Computed values

Crystal; Case; Method; Remark; Result
amorphous HfO2 with 6.7 OH per nm², carrying the product of O-H* + Ru(cymene)(chd) → O-Ru(cymene)(chd·H)*; reaction Ru(cymene)(chd·H)* + H2 → RuH(cymene)(chd·H)* + H* (with that H on an atom that held the fragment), 1.19 nm² cell, gas at 10 Pa; transition-state theory on optB88-vdW//r2SCAN+rVV10; "not checked against measurements; a lower path may exist; one patch of a glass that a learned potential made; with estimated vibrations"; decadic logarithm of the rate coefficient in s⁻¹ for reaction out of the adsorbed state at 250 °C -2.1
clean W(110); "reaction [C4H9S]* + Ru(tmm)(CO)3 → [C4H9S]Ru(tmm)(CO)2* + CO (Ru(tmm)(CO)3 = tricarbonyl(trimethylenemethane)ruthenium) at a full inhibitor layer of butanethiol (bound by BuSH → C4H9S* + ½ H2; 6.1 per nm²), 1.48 nm² periodic slab, gas held at 10 Pa"; transition-state theory on rev-vdW-DF2//r2SCAN+rVV10; "not checked against measurements; from a constrained structure, not a true saddle; with estimated vibrations"; decadic logarithm of the rate coefficient in s⁻¹ for reaction out of the adsorbed state at 250 °C -71.8
clean Cu(111); "reaction HfCl4 → HfCl3* + Cl* at a full inhibitor layer of FC6H4NH2 (bound by FC6H4NH2 → C6H5NF* + ½ H2; 5.4 per nm²), less one molecule per cell,, 1.48 nm² periodic slab, gas held at 10 Pa"; transition-state theory on rev-vdW-DF2//r2SCAN+rVV10; "not checked against measurements; the inhibitors move aside, over an unknown barrier; the top may be a constrained point on the way into the layer; with estimated vibrations"; decadic logarithm of the rate coefficient in s⁻¹ for reaction out of the adsorbed state at 250 °C 1.5
clean (100) surface of TiN; "reaction RuCpEt(CO)2 → C9H9O2Ru* + H* (by C-H scission, with the H going to the surface's N; RuCpEt(CO)2 = dicarbonyl(cyclopentadienyl)(ethyl)ruthenium), 1.16 nm² periodic slab, gas held at 10 Pa"; transition-state theory on rev-vdW-DF2//r2SCAN+rVV10; "this method missed its lab check on sticking probabilities; with estimated vibrations"; decadic logarithm of the rate coefficient in s⁻¹ for reaction out of the adsorbed state at 250 °C -0.7
amorphous Al2O3 with 7.2 OH/nm²; "reaction O-[C3H9Si]* + InMe3 → O-InMe2* + [C3H9Si]Me (InMe3 = trimethylindium) at a full inhibitor layer of (dimethylamino)trimethylsilane (bound by SiMe3(NMe2) + H* → SiC3H9* + C2H7N; 2.7 per nm²), 1.11 nm² periodic slab, gas held at 10 Pa"; transition-state theory on rev-vdW-DF2//r2SCAN+rVV10; "not checked against measurements; one patch of a glass that a learned potential made; the slab has a lower form; with estimated vibrations"; decadic logarithm of the rate coefficient in s⁻¹ for reaction out of the adsorbed state at 250 °C -7.3
Si0.5Ge0.5(100)-(2×1):H (1 H per dimer atom); reaction GeCl4 → GeCl3* + Cl*, 1.22 nm² periodic slab, gas held at 10 Pa; transition-state theory on optB88-vdW//r2SCAN+rVV10; "r2SCAN+rVV10 missed its lab check on sticking probabilities; one random arrangement of the alloy; other bonds change too; with estimated vibrations"; decadic logarithm of the rate coefficient in s⁻¹ for reaction out of the adsorbed state at 250 °C -0.9
amorphous SiO2 with 4.1 OH/nm²; "reaction O-[C3H9Si]* + GaCl3 → O-GaCl2* + [C3H9Si]Cl at a full inhibitor layer of (dimethylamino)trimethylsilane (bound by SiMe3(NMe2) + H* → SiC3H9* + C2H7N; 2.8 per nm²), 1.45 nm² periodic slab, gas held at 10 Pa"; transition-state theory on HSE06-D3(BJ)//r2SCAN+rVV10; "not checked against measurements; one patch of a glass that a learned potential made; the slab has a lower form; with estimated vibrations"; decadic logarithm of the rate coefficient in s⁻¹ for reaction out of the adsorbed state at 250 °C -3.6
clean Ru(0001); "reaction Hf(NMe2)4 → C8H23HfN4* + H* (by C-H scission; Hf(NMe2)4 = tetrakis(dimethylamido)hafnium) at a full inhibitor layer of butyltrihydroxysilane (bound by Si(nBu)(OH)3 → SiC4H11O3* + ½ H2; 5.1 per nm²), 1.57 nm² periodic slab, gas held at 10 Pa"; transition-state theory on optB88-vdW//r2SCAN+rVV10; "not checked against measurements; from a constrained structure, not a true saddle; with estimated vibrations"; decadic logarithm of the rate coefficient in s⁻¹ for reaction out of the adsorbed state at 250 °C -59.1
Ge(100) (2×1) reconstructed surface with every dimer atom capped by one H; reaction Ge-H* + MoCl5 → Ge-Cl* + MoHCl4, 1.28 nm² periodic slab, gas held at 10 Pa; transition-state theory on optB88-vdW//r2SCAN+rVV10; "r2SCAN+rVV10 missed its lab check on sticking probabilities; a lower path may exist; an electron probably moves on adsorption; with estimated vibrations"; decadic logarithm of the rate coefficient in s⁻¹ for reaction out of the adsorbed state at 250 °C 5.9
bare Co(0001); "reaction [C5H7O2]* + CoCp(CO)2 → [C5H7O2]Co(C5H5)(CO)* + CO (CoCp(CO)2 = dicarbonyl(cyclopentadienyl)cobalt) at a full inhibitor layer of acetylacetone (enol) (bound by Hacac → C5H7O2* + ½ H2; 2.7 per nm²), less one molecule per cell,, 1.47 nm² cell, gas at 10 Pa"; transition-state theory on rev-vdW-DF2//r2SCAN+rVV10; "not checked against measurements; from a constrained structure, not a true saddle; with estimated vibrations"; decadic logarithm of the rate coefficient in s⁻¹ for reaction out of the adsorbed state at 250 °C 1.0
native cobalt oxide, modelled as wurtzite CoO(0001) with 5.7 bridging OH/nm²; "reaction O-H* + Ru(EtCp)2 → O-Ru(EtCp)* + EtCpH (Ru(EtCp)2 = bis(ethylcyclopentadienyl)ruthenium) at a full inhibitor layer of butylphosphonic acid (bound by BuPO3H2 → PC4H10O3* + H*; 2.8 per nm²), 1.40 nm² periodic slab, gas held at 10 Pa"; transition-state theory on HSE06-D3(BJ)//r2SCAN+rVV10; "not checked against measurements; an unconfirmed saddle; with estimated vibrations"; decadic logarithm of the rate coefficient in s⁻¹ for reaction out of the adsorbed state at 250 °C -29.3
Mo(110), with half a layer of O in threefold hollows (2×1); "reaction MoO2Cl2 → MoO2Cl* + Cl* at a full inhibitor layer of aniline (bound by aniline → C6H6N* + ½ H2; 3.9 per nm²), less one molecule per cell,, 1.82 nm² cell, gas at 10 Pa"; transition-state theory on optB88-vdW//r2SCAN+rVV10; "not checked against measurements; a higher saddle may lie on the way; the inhibitors move aside, over an unknown barrier; with estimated vibrations"; decadic logarithm of the rate coefficient in s⁻¹ for reaction out of the adsorbed state at 400 °C 1.3
hydroxylated hexagonal La2O3(0001), with 10.0 OH per nm²; reaction O-H* + HfCp(NMe2)3 → O-Hf(NMe2)3* + CpH (HfCp(NMe2)3 = (cyclopentadienyl)tris(dimethylamido)hafnium), 1.20 nm² cell, gas at 10 Pa; transition-state theory on HSE06-D3(BJ)//r2SCAN+rVV10; "r2SCAN+rVV10 missed its lab check on sticking probabilities; a lower path may exist; includes a rearrangement of the surface; other bonds change too; the slab has a lower form; the surface has many forms, and lower ones may exist; with estimated vibrations"; decadic logarithm of the rate coefficient in s⁻¹ for reaction out of the adsorbed state at 250 °C 6.6
Si(100) (2×1) reconstructed surface with every dimer atom capped by one Cl; reaction Cl* + Si3H8 → SiH3* + SiH2(SiH3)Cl, 1.18 nm² periodic slab, gas held at 10 Pa; transition-state theory on ωB97M-V//r2SCAN+rVV10; "r2SCAN+rVV10 missed its lab check on sticking probabilities; a higher saddle may lie on the way; a lower path may exist; other bonds change too; the saddle covers only part of the step"; decadic logarithm of the rate coefficient in s⁻¹ for reaction out of the adsorbed state at 250 °C -4.2
amorphous InGaZnO4 with 6.9 OH/nm²; "reaction [C6H5N]H* + Ru(EtCp)2 → [C6H5N]Ru(EtCp)* + EtCpH (Ru(EtCp)2 = bis(ethylcyclopentadienyl)ruthenium) at a full inhibitor layer of aniline (bound by aniline + OH* → C6H6N* + H2O; 4.3 per nm²), 1.16 nm² periodic slab, gas held at 10 Pa"; transition-state theory on optB88-vdW//r2SCAN+rVV10; "not checked against measurements; from a constrained structure, not a true saddle; its electronic state is in doubt; one patch of a glass that a learned potential made; the slab has a lower form; with estimated vibrations"; decadic logarithm of the rate coefficient in s⁻¹ for reaction out of the adsorbed state at 250 °C -45.3
amorphous Si3N4 with 4.3 NH2 and 4.3 NH per nm², carrying the product of N-H* + MoCp2H2 → N-MoH2(C5H5)* + CpH; reaction MoH2(C5H5)* + H2 → MoH3* + CpH, 1.16 nm² periodic slab, gas held at 10 Pa; transition-state theory on optB88-vdW//r2SCAN+rVV10; "not checked against measurements; a lower path may exist; includes a rearrangement of the surface; its edge-sharing tetrahedra may be unusually reactive; one patch of a glass that a learned potential made; the slab has a lower form; with estimated vibrations"; decadic logarithm of the rate coefficient in s⁻¹ for reaction out of the adsorbed state at 250 °C 7.8